[VOF(OH)3]²⁻(aq), distorted square pyramidal, doublet | ωB97M-V/SMD//B3LYP-D4 with no outer waters | net atomic charge of vanadium from intrinsic atomic orbitals: 1.43 e | F ligand charge (IAO): -0.72 e | average IAO charge per hydroxide ligand: -0.63 e | oxo oxygen partial charge from intrinsic atomic orbital analysis: -0.81 e | charge of the most positive hydrogen atom in the intrinsic atomic orbital basis: 0.365 e | Nα − Nβ on V: 1.07